Calculated properties

compound & space group & functional & theoretical density [g/cm3] & atomisation energy per atom [eV atom⁻¹] & DOS at the Fermi level [per eV per atom] \\
\hline
Sc2Pt5In4 & P-3m1 & r2SCAN & 12.19 & 5.05 & 0.432 \\